crystal & case & functional & ΔE vs. the undeformed cell [meV per atom] & ⟨σ$_{∥}$⟩ (tension positive) [GPa] \\
\hline
B1 TiC & +1% isotropic strain within the (111) plane & PET-OMat-S (machine-learned potential) & 2.993 & 4.646 \\
face-centered cubic Co & +2.4% biaxial strain parallel to (001), zero out-of-plane strain & PET-OMat-S (machine-learned potential) & 15.31 & 8.935 \\